DFT results

Calculations on Ca$_2$Ni$_3$ [P$\bar{3}$m1] with PBEsol yield a lowest zone-center optical phonon frequency (negative if imaginary) of 84.06 cm-1.

With PBEsol, we obtain for Ni$_2$RuSc$_4$Zn [R$\bar{3}$m] a lowest zone-center optical phonon frequency (negative if imaginary) of 92.91 cm-1.

Calculations on Ba$_6$NiZn [P$\bar{3}$1c] with PBEsol yield a lowest zone-center optical phonon frequency (negative if imaginary) of 24.24 cm-1.

With rigid-ion Morse (force field), we obtain for GeO$_4$Zr [Pmmm] a lowest zone-center optical phonon frequency (negative if imaginary) of -97.26 cm-1.

With PET-OMat-S+D3(BJ) (machine-learned potential), we obtain for C12H6Se6 [C2/c] (at 4 GPa) a lowest zone-center optical phonon frequency (negative if imaginary) of 57.28 cm-1.

Calculations on GdPdSn [P-62m] with PBEsol yield a lowest zone-center optical phonon frequency (negative if imaginary) of 87.91 cm-1.

Calculations on CdNa$_2$SSe$_3$Sn [Cm] with PBEsol yield a lowest zone-center optical phonon frequency (negative if imaginary) of 38.70 cm-1.

With optPBE-vdW, we obtain for Cr2CoGe [P4/mmm] a lowest zone-center optical phonon frequency (negative if imaginary) of 111.3 cm-1.